Calculated properties

crystal, symmetry, functional, average hole effective mass (HSE06) [m_0]
ordered In0.25Ga0.75As, P-43m, "HSE06 with spin-orbit coupling where it matters, averaged at 300 K, over all directions", 0.42